First-principles data

At the DFT (LDA) level, HfSi2C3 (space group P3m1) (remark: doubtful: it includes the strain energy of another functional's geometry) shows a formation energy per atom of -0.1 eV atom⁻¹. According to DFT (PBE), tetragonal Hf₂CN (space group P4/mmm, no. 123) (remark: doubtful) has a formation energy per atom of -1.5 eV atom⁻¹. At the revTPSS level, rhombohedral bismuth ferrite (space group R3m, no. 160) (remark: doubtful: it includes the strain energy of another functional's geometry) shows a formation energy per atom of -1.2 eV atom⁻¹. At the DFT (r2SCAN) level, tetragonal AlCuCoTa (space group P4mm, no. 99) (remark: doubtful: it includes the strain energy of another functional's geometry) shows a formation energy per atom of -0.2 eV atom⁻¹. According to revPBE, cubic SnIn (space group Pm3̄m, no. 221) has a formation energy per atom of 0.1 eV atom⁻¹. According to DFT (PBEsol), Sr2Cu2SiGe (space group Pmm2) has a formation energy per atom of -0.4 eV atom⁻¹. According to PET-MAD-S 1.6 (machine-learned potential), orthorhombic NbTaHf₂C₄ (space group Imma, no. 74) (ordered Imma structure with 46% unlike-atom pairs) has a formation energy per atom of -0.9 eV atom⁻¹. According to PET-MAD-S 1.6 (machine-learned potential), rhombohedral Al₄NPAs₂ (space group R3m, no. 160) has a formation energy per atom of -0.6 eV atom⁻¹. At the PET-OMat-S (machine-learned potential) level, orthorhombic TaHf₂ZrSi₈ (space group C222, no. 21) shows a formation energy per atom of -0.5 eV atom⁻¹. At the DFT (PBE) level, epsilon-FeSi (space group P213) shows a formation energy per atom of -0.5 eV atom⁻¹. As measured, FeSi (P213) has a formation enthalpy of -80.3 kJ/mol (298 K). At the DFT (PBEsol) level, rhombohedral PtCo₃Si₄ (space group R3, no. 146) (remark: doubtful: it includes the strain energy of another functional's geometry) shows a formation energy per atom of -0.6 eV atom⁻¹. At the DFT (LDA) level, rhombohedral Co₂PF (space group R3̄m, no. 166) (remark: doubtful: it includes the strain energy of another functional's geometry) shows a formation energy per atom of -0.7 eV atom⁻¹.